| Compound | System | Functional | Remark | Polar displacement of the metals along the metal-oxygen chain axis [Å] |
|---|---|---|---|---|
| an NbOI2-type monolayer of NbOI2 | relaxed from a polar start | r²SCAN+rVV10 | this method missed its lab check | 0.108 |
| an NbOI2-type monolayer of NbOCl2 | at +2% biaxial strain, relaxed from a polar start | r²SCAN+rVV10 | this method missed its lab check | 0.180 |